Ca₂Zn₂P₃ (space group C2/m), at a temperature of 300 K | r2SCAN | median free path of the heat carriers: 32 nm | median velocity of the phonons responsible for heat conduction: 3.0 km/s | median τph (heat carriers): 9.5 ps